Calculated properties

1. ScSn2BiO6 (scandium tin bismuth oxide) (Imm2), at 4 GPa: PBE cell volume per atom 14.6 Å³ per atom